{"formula": "CaTiN₂ (calcium titanium nitride)", "sg": "Pmmn, orthorhombic", "case": "(1 0 0) surface plane, 9.0 Å film", "xc": "HSE", "γ_surf [J/m^2]": 1.3}
{"formula": "Sc₂Zn₂O₅ (scandium zinc oxide)", "sg": "P-3m1, trigonal", "case": "(10-10) surface plane, 8.3 Å film", "xc": "r2SCAN+D3(BJ)-ATM", "γ_surf [J/m^2]": 1.5}
{"formula": "HfTa₂MoC₄ (hafnium tantalum molybdenum carbide)", "sg": "C2/m, monoclinic", "case": "(0 1 0) surface plane, 4.7 Å film", "xc": "r2SCAN+SOC", "remark": "doubtful: it includes the strain energy of another functional's geometry", "γ_surf [J/m^2]": 3.4}
{"formula": "Ni-Cu compound NiCu", "sg": "C2/m, monoclinic", "case": "(0 0 1) surface plane, 11.5 Å film", "xc": "MEAM (force field)", "γ_surf [J/m^2]": 1.7}
{"formula": "RaMg₂S₃ (radium magnesium sulfide)", "sg": "Immm, orthorhombic", "case": "(0 1 0) surface plane, 5.2 Å film", "xc": "r2SCAN+D4", "γ_surf [J/m^2]": 0.5}
{"formula": "Ca-La-Ni-Cu compound CaLaNiCu", "sg": "Amm2, orthorhombic", "case": "(0 1 0) surface plane, 3.9 Å film", "xc": "HSEsol", "remark": "doubtful: it includes the strain energy of another functional's geometry", "γ_surf [J/m^2]": 0.9}
{"formula": "Fr₂AsOF₅ (1 0 0) surface", "sg": "I4mm, tetragonal", "case": "9.5 Å film", "xc": "GGA-PBEsol", "remark": "doubtful: the cell isn't fully relaxed", "γ_surf [J/m^2]": 0.1}
{"formula": "Ba-Pt-In compound BaPtIn₂", "sg": "Cmcm, orthorhombic", "case": "(1 1 0) surface plane, 8.4 Å film", "xc": "PET-OMat-S (machine-learned potential)", "γ_surf [J/m^2]": 0.6}
{"formula": "HfZr₂Ti₂N₅ (hafnium zirconium titanium nitride)", "sg": "Immm, orthorhombic", "case": "(0 0 1) surface plane, 15.6 Å film", "xc": "r²SCAN", "γ_surf [J/m^2]": 2.8}
{"formula": "CaTl₂I₄ (calcium thallium iodide)", "sg": "C2/m, monoclinic", "case": "(1 0 0) surface plane, 19.6 Å film", "xc": "TM", "remark": "doubtful: it includes the strain energy of another functional's geometry", "γ_surf [J/m^2]": 0.0}
{"formula": "Zr3N2", "sg": "R3m", "case": "(11-20) surface, 9.6 Å film", "xc": "r²SCAN", "γ_surf [J/m^2]": 2.2}
{"formula": "YCu₄As₂ (yttrium copper arsenide)", "sg": "P4₂/mnm, tetragonal", "case": "(1 0 0) surface plane, 7.3 Å film", "xc": "rMS-RPBEl", "remark": "doubtful: it includes the strain energy of another functional's geometry", "γ_surf [J/m^2]": 1.0}
{"formula": "Sr-Mg-Zn compound SrMg₂Zn₂", "sg": "I4/mmm, tetragonal", "case": "(1 0 0) surface plane, 13.3 Å film", "xc": "PET-MAD-S 1.6 (machine-learned potential)", "γ_surf [J/m^2]": 0.8}
{"formula": "beta1-trinickel silicide (3 1 1) surface", "case": "5.2 Å film", "xc": "DFT-LDA", "remark": "doubtful: it includes the strain energy of another functional's geometry", "γ_surf [J/m^2]": 2.9}
{"formula": "KSrBi", "sg": "P63/mmc", "case": "(10-10) surface, 20.4 Å film", "xc": "r²SCAN", "γ_surf [J/m^2]": 0.8}
{"formula": "RbMgMnCl₆ (rubidium magnesium manganese chloride)", "sg": "C2, monoclinic", "case": "(1 0 0) surface plane, 13.0 Å film", "xc": "r²SCAN", "γ_surf [J/m^2]": 0.2}
{"formula": "InGa₂As₂Sb (0 1 0) surface", "sg": "Cm, monoclinic", "case": "8.4 Å film", "xc": "PET-OMat-S (machine-learned potential)", "γ_surf [J/m^2]": 0.4}
{"formula": "MnFeGe (manganese iron germanide)", "sg": "Pnma, orthorhombic", "case": "(1 0 0) surface plane, 12.8 Å film", "xc": "HISS", "remark": "doubtful: it includes the strain energy of another functional's geometry", "γ_surf [J/m^2]": 1.4}
{"formula": "Cd₂ZnS₃ (cadmium zinc sulfide)", "sg": "Pmn2₁, orthorhombic", "case": "(1 0 0) surface plane, 8.0 Å film", "xc": "r²SCAN", "γ_surf [J/m^2]": 0.4}
{"formula": "Hf₃TiP₄ (hafnium titanium phosphide)", "sg": "P3m1, trigonal", "case": "(11-20) surface plane, 3.6 Å film", "xc": "HSE", "remark": "doubtful: it includes the strain energy of another functional's geometry", "γ_surf [J/m^2]": 1.3}
{"formula": "Sc-Ru-Al compound Sc₂RuAl₃", "sg": "P6₃/mmc, hexagonal", "case": "(10-10) surface plane, 9.1 Å film", "xc": "GGA-PBEsol", "γ_surf [J/m^2]": 1.5}
{"formula": "Cu-Zn-Ga compound CuZn₃Ga", "sg": "Cmcm, orthorhombic", "case": "(0 1 0) surface plane, 23.0 Å film", "xc": "HISS", "remark": "doubtful: it includes the strain energy of another functional's geometry", "γ_surf [J/m^2]": 1.0}
{"formula": "Pb₄GeSe₅ (1 1 0) surface", "sg": "I4, tetragonal", "case": "13.4 Å film", "xc": "GGA-PBEsol", "γ_surf [J/m^2]": 0.3}
{"formula": "WIr2Al", "sg": "P4/mmm", "case": "(110) surface, 4.0 Å film", "xc": "HSE12s+SOC", "remark": "doubtful: it includes the strain energy of another functional's geometry", "γ_surf [J/m^2]": 3.1}